antimony pentoxide in C2/c was studied in r2SCAN with spin–orbit coupling (remark: The undoped crystal's own electrons and holes change the coefficient by 10 μV/K or more up to 10¹⁸ per cm³ at 900 K, and the second set's often at heavier doping and lower temperature too. Those values hang on the gap, and on giving electrons and holes the same relaxation time. r2SCAN usually makes a gap too narrow. HSE06 gives these bands a gap of 2.34 eV), where its undoped conductivity over relaxation time (best conducting, 900 K) equals 0.0043 ×10¹⁸ per Ω m s, its undoped conductivity over relaxation time (second, 900 K) equals 0.0041 ×10¹⁸ per Ω m s and its undoped conductivity over relaxation time (third, 900 K) equals 0.0037 ×10¹⁸ per Ω m s. Within r2SCAN with spin–orbit coupling, PtSnS in Pca2$_{1}$ (remark: The undoped crystal's own electrons and holes change the coefficient by 10 μV/K or more up to 10¹⁹ per cm³ at 900 K, and the second set's often at heavier doping and lower temperature too. Those values hang on the gap, and on giving electrons and holes the same relaxation time. r2SCAN usually makes a gap too narrow. HSE06 gives these bands a gap of 1.03 eV) is found to have a undoped conductivity over relaxation time (600 K) of 0.0063 ×10¹⁸ per Ω m s and a undoped conductivity over relaxation time (900 K) of 0.14 ×10¹⁸ per Ω m s. HgZn$_{2}$Te$_{3}$ in Cc was studied in HSE06 with spin–orbit coupling, where its undoped conductivity over relaxation time (600 K) equals 4.5e-05 ×10¹⁸ per Ω m s and its undoped conductivity over relaxation time (900 K) equals 0.0033 ×10¹⁸ per Ω m s. BaSbSe$_{2}$F in P$\bar{1}$ was studied in r2SCAN with spin–orbit coupling (remark: The undoped crystal's own electrons and holes change the coefficient by 10 μV/K or more up to 10¹⁸ per cm³ at 900 K, and the second set's often at heavier doping and lower temperature too. Those values hang on the gap, and on giving electrons and holes the same relaxation time. r2SCAN usually makes a gap too narrow. HSE06 gives these bands a gap of 1.78 eV), where its undoped conductivity over relaxation time (900 K) equals 0.0035 ×10¹⁸ per Ω m s. wurtzite-stannite Cu2CdGeS4 in Pmn21 was studied in r2SCAN with spin–orbit coupling (remark: The undoped crystal's own electrons and holes change the coefficient by 10 μV/K or more up to 10¹⁹ per cm³ at 900 K, and the second set's often at heavier doping and lower temperature too. Those values hang on the gap, and on giving electrons and holes the same relaxation time. r2SCAN usually makes a gap too narrow. HSE06 gives these bands a gap of 1.67 eV), where its undoped conductivity over relaxation time (600 K) equals 0.0019 ×10¹⁸ per Ω m s and its undoped conductivity over relaxation time (900 K) equals 0.049 ×10¹⁸ per Ω m s. Within r2SCAN with spin–orbit coupling, Ta2CrB2 in P4/mbm (remark: The undoped crystal's own electrons and holes change the coefficient by 10 μV/K or more up to 10²¹ per cm³ at 300 K, up to 10²¹ at 600 K and up to 10²¹ at 900 K, and the second set's often at heavier doping and lower temperature too. Those values hang on the overlap, and on giving electrons and holes the same relaxation time. r2SCAN can close a real gap) is found to have a undoped conductivity over relaxation time (300 K) of 110 ×10¹⁸ per Ω m s, a undoped conductivity over relaxation time (600 K) of 120 ×10¹⁸ per Ω m s and a undoped conductivity over relaxation time (900 K) of 130 ×10¹⁸ per Ω m s. BiCuZrS$_{4}$ in Imma was studied in r2SCAN with spin–orbit coupling (remark: The undoped crystal's own electrons and holes change the coefficient by 10 μV/K or more up to 10¹⁹ per cm³ at 600 K and up to 10²⁰ at 900 K, and the second set's often at heavier doping and lower temperature too. Those values, of which some even have their sign reversed, hang on the gap, and on giving electrons and holes the same relaxation time. r2SCAN usually makes a gap too narrow. HSE06 gives these bands a gap of 0.87 eV), where its undoped conductivity over relaxation time (a, 300 K) equals 0.00057 ×10¹⁸ per Ω m s, its undoped conductivity over relaxation time (a, 600 K) equals 0.083 ×10¹⁸ per Ω m s, its undoped conductivity over relaxation time (a, 900 K) equals 0.65 ×10¹⁸ per Ω m s, its undoped conductivity over relaxation time (b, 300 K) equals 0.00073 ×10¹⁸ per Ω m s, its undoped conductivity over relaxation time (b, 600 K) equals 0.096 ×10¹⁸ per Ω m s and its undoped conductivity over relaxation time (b, 900 K) equals 0.67 ×10¹⁸ per Ω m s. K$_{2}$CdPb in Cmcm was studied in r2SCAN with spin–orbit coupling (remark: The undoped crystal's own electrons and holes change the coefficient by 10 μV/K or more up to 10¹⁸ per cm³ at 300 K, up to 10²⁰ at 600 K and up to 10²⁰ at 900 K, and the second set's often at heavier doping and lower temperature too. Those values, of which some even have their sign reversed, hang on the gap, and on giving electrons and holes the same relaxation time. r2SCAN usually makes a gap too narrow. HSE06 gives these bands a gap of 0.36 eV), where its undoped conductivity over relaxation time (a, 300 K) equals 0.033 ×10¹⁸ per Ω m s, its undoped conductivity over relaxation time (a, 600 K) equals 0.74 ×10¹⁸ per Ω m s, its undoped conductivity over relaxation time (a, 900 K) equals 2.2 ×10¹⁸ per Ω m s, its undoped conductivity over relaxation time (b, 300 K) equals 0.025 ×10¹⁸ per Ω m s, its undoped conductivity over relaxation time (b, 600 K) equals 0.54 ×10¹⁸ per Ω m s and its undoped conductivity over relaxation time (b, 900 K) equals 1.6 ×10¹⁸ per Ω m s.